DFT results

NaLuF4 (P4/mmm) was studied in r2SCAN, where its net spin moment equals 0.00 μB/atom.
Within r2SCAN linear response, AlMnNaAs2 (P-4m2) is found to have a paramagnetic Curie temperature θp from linear-response theory of -547 K.